First-principles data

[rev-vdW-DF2] Sn₄Fe₅Si (P4/mmm): magnetization M = 0.0 μ_B/atom
[DFT-r2SCAN] Cr₃Fe₂O₁₂ (P2₁/c) (remark: not the ground state): magnetization M = 0.6 μ_B/atom
[B3LYP] FeCs₂Se₂O₆ (R3̄m): magnetization M = 0.4 μ_B/atom
[rev-vdW-DF2] NiFeTe (P3̄m1): magnetization M = 0.9 μ_B/atom